Simulation summary

At the r²SCAN level, Al3Hf5C (P6_3/mcm, No. 193) shows a G-modulus of 83 GPa and a Young modulus of 204 GPa.